Simulation summary

Within GGA-PBEsol, NbZr2B6 [P6/mmm, no. 191] is found to have a softest optical mode frequency at q = 0 (negative if unstable) of 236.9 cm-1, a phonon-induced electrical resistivity parallel to the basal plane at 300 K of 6.025 micro-ohm cm, a 300 K lattice-scattering resistivity along c of 6.556 micro-ohm cm, a λep of 0.305 and a conduction-electron mean free path at 300 K of 17.66 nm.
TiRhPt [Imm2] was studied in GGA-PBEsol, where its softest optical mode frequency at q = 0 (negative if unstable) equals 67.60 cm-1.